First-principles data

[rev-vdW-DF2] Si(CH3)3(OCH(CH2N(CH3)2)(CH3)) adsorbed on Ni(111): zero-point energy change on adsorption = 0.01 eV, net Bader charge on the adsorbate = 0.06 e, work function change on adsorption (one adsorbate per 1.32 nm²) = -0.95 eV, highest harmonic wavenumber of the adsorbate = 3039 cm-1
[rev-vdW-DF2] BH2OCH(CH2N(CH3)2)(CH3)(ads) on Cu(111): zero-point energy change on adsorption = -0.09 eV, net Bader charge on the adsorbate = -0.22 e, work function change on adsorption (one adsorbate per 0.9 nm²) = -1.26 eV, highest harmonic wavenumber of the adsorbate = 3056 cm-1
[rev-vdW-DF2] SiH3I adsorbed on Si-terminated MnP-type RhSi(011) (axes b < a < c) (remark: a pose with a barely broken bond is lower; some starts fell apart, so it may be short-lived): zero-point energy change on adsorption = -0.03 eV, net Bader charge on the adsorbate = -0.04 e, work function change on adsorption (one adsorbate per 1.58 nm²) = -0.17 eV, highest harmonic wavenumber of the adsorbate = 2148 cm-1
[rev-vdW-DF2] MoO2Cl2 adsorbed on Mo/Si-terminated tetragonal MoSi2(110): zero-point energy change on adsorption = 0.02 eV, net Bader charge on the adsorbate = -2.02 e, work function change on adsorption (one adsorbate per 1.25 nm²) = 0.63 eV, highest harmonic wavenumber of the adsorbate = 676 cm-1
[rev-vdW-DF2] MoF3/β-Mo2N(001) (mixed Mo/N termination): zero-point energy change on adsorption = 0.06 eV, net Bader charge on the adsorbate = -0.77 e, work function change on adsorption (one adsorbate per 1.08 nm²) = 0.97 eV, highest harmonic wavenumber of the adsorbate = 610 cm-1
[rev-vdW-DF2] SiF2(ads) on IrSi(011) (b < a < c setting) with outermost Si layer: zero-point energy change on adsorption = 0.07 eV, net Bader charge on the adsorbate = 0.67 e, work function change on adsorption (one adsorbate per 1.57 nm²) = 0.22 eV, highest harmonic wavenumber of the adsorbate = 850 cm-1
[rev-vdW-DF2] Al centre with 3 N(CH3)2 groups adsorbed at the Al/Rh-terminated (110) face of RhAl: zero-point energy change on adsorption = 0.01 eV, net Bader charge on the adsorbate = -0.23 e, work function change on adsorption (one adsorbate per 1.77 nm²) = -0.63 eV, highest harmonic wavenumber of the adsorbate = 2995 cm-1
[rev-vdW-DF2] Al(C2H5)2F on Al/Ni-terminated NiAl(110): zero-point energy change on adsorption = -0.01 eV, net Bader charge on the adsorbate = -0.24 e, work function change on adsorption (one adsorbate per 0.94 nm²) = -0.07 eV, highest harmonic wavenumber of the adsorbate = 2984 cm-1
[rev-vdW-DF2] cyclo-C(CH2CH3)(SiH3)CHCHCHCH adsorbed on the Co/Si-terminated CoSi2(110) surface: zero-point energy change on adsorption = -0.05 eV, net Bader charge on the adsorbate = -0.36 e, work function change on adsorption (one adsorbate per 1.21 nm²) = -0.79 eV, highest harmonic wavenumber of the adsorbate = 3109 cm-1
[rev-vdW-DF2] CH3Cl adsorbed on the Si-terminated Mo3Si(110) surface: zero-point energy change on adsorption = 0.03 eV, net Bader charge on the adsorbate = -0.01 e, work function change on adsorption (one adsorbate per 1.35 nm²) = -0.46 eV, highest harmonic wavenumber of the adsorbate = 3089 cm-1
[rev-vdW-DF2] CH3C(CH2)OH adsorbed on the Ru(10-11) surface: zero-point energy change on adsorption = -0.02 eV, net Bader charge on the adsorbate = -0.26 e, work function change on adsorption (one adsorbate per 0.93 nm²) = -0.84 eV, highest harmonic wavenumber of the adsorbate = 3425 cm-1
[rev-vdW-DF2] HCl adsorbed on Al-terminated Al3Ta(110): zero-point energy change on adsorption = 0.01 eV, net Bader charge on the adsorbate = -0.11 e, work function change on adsorption (one adsorbate per 1.4 nm²) = 0.28 eV, highest harmonic wavenumber of the adsorbate = 2433 cm-1
[rev-vdW-DF2] CHCOH adsorbed on the Rh(211) surface: zero-point energy change on adsorption = 0.08 eV, net Bader charge on the adsorbate = -0.29 e, work function change on adsorption (one adsorbate per 1.07 nm²) = -0.06 eV, highest harmonic wavenumber of the adsorbate = 3521 cm-1
[rev-vdW-DF2] CH3OH on Al/Co-terminated CoAl(110): zero-point energy change on adsorption = 0.04 eV, net Bader charge on the adsorbate = -0.11 e, work function change on adsorption (one adsorbate per 0.91 nm²) = -0.92 eV, highest harmonic wavenumber of the adsorbate = 3474 cm-1
[rev-vdW-DF2] H2O(ads) on PtSi(011) (b < a < c setting) with outermost Si layer: zero-point energy change on adsorption = 0.08 eV, net Bader charge on the adsorbate = -0.03 e, work function change on adsorption (one adsorbate per 1.58 nm²) = -0.43 eV, highest harmonic wavenumber of the adsorbate = 3486 cm-1
[rev-vdW-DF2] AlBr3 on Al/Sc-terminated Al3Sc(111): zero-point energy change on adsorption = 0 eV, net Bader charge on the adsorbate = -1.01 e, work function change on adsorption (one adsorbate per 1.16 nm²) = 0.55 eV, highest harmonic wavenumber of the adsorbate = 388 cm-1
[rev-vdW-DF2] NHNH adsorbed on the Mo(321) surface: zero-point energy change on adsorption = 0.05 eV, net Bader charge on the adsorbate = -1.00 e, work function change on adsorption (one adsorbate per 1.11 nm²) = -0.47 eV, highest harmonic wavenumber of the adsorbate = 3340 cm-1
[rev-vdW-DF2] SiI2 on Si/Ti-terminated Ti5Si3(0001) (remark: the program warned about an electronic state; some starts fell apart, so it may be short-lived): zero-point energy change on adsorption = 0.03 eV, net Bader charge on the adsorbate = -0.93 e, work function change on adsorption (one adsorbate per 1.44 nm²) = 0.15 eV, highest harmonic wavenumber of the adsorbate = 330 cm-1
[rev-vdW-DF2] CH4 adsorbed on Si-terminated ZrSi2(021) (axes c < a < b): zero-point energy change on adsorption = 0.02 eV, net Bader charge on the adsorbate = -0.02 e, work function change on adsorption (one adsorbate per 0.92 nm²) = -0.05 eV, highest harmonic wavenumber of the adsorbate = 3055 cm-1
[rev-vdW-DF2] CH3OH adsorbed on Ni-terminated δ-Ni2Si(100) (axes b < a < c): zero-point energy change on adsorption = 0.06 eV, net Bader charge on the adsorbate = 0.05 e, work function change on adsorption (one adsorbate per 1.05 nm²) = -0.83 eV, highest harmonic wavenumber of the adsorbate = 3635 cm-1
[rev-vdW-DF2] RuCl3 adsorbed on the Al-terminated RuAl(100) surface (remark: a bond is so stretched that an adsorbate may be little more than its pieces; some starts fell apart, so it may be short-lived): zero-point energy change on adsorption = 0.02 eV, net Bader charge on the adsorbate = -2.99 e, work function change on adsorption (one adsorbate per 1.07 nm²) = 1.27 eV, highest harmonic wavenumber of the adsorbate = 299 cm-1
[rev-vdW-DF2] N(CH3)3 adsorbed on Pt(111): zero-point energy change on adsorption = 0.06 eV, net Bader charge on the adsorbate = 0.28 e, work function change on adsorption (one adsorbate per 1.29 nm²) = -1.16 eV, highest harmonic wavenumber of the adsorbate = 3009 cm-1
[rev-vdW-DF2] AlCpCl2 adsorbed on Al/Ir-terminated IrAl(110): zero-point energy change on adsorption = -0.01 eV, net Bader charge on the adsorbate = -0.28 e, work function change on adsorption (one adsorbate per 1.02 nm²) = -0.14 eV, highest harmonic wavenumber of the adsorbate = 3073 cm-1
[rev-vdW-DF2] H2 on a NiSi(010) surface terminated by both Ni and Si atoms (indexed with b < a < c): zero-point energy change on adsorption = 0.12 eV, net Bader charge on the adsorbate = -0.03 e, work function change on adsorption (one adsorbate per 1.16 nm²) = -0.18 eV, highest harmonic wavenumber of the adsorbate = 3265 cm-1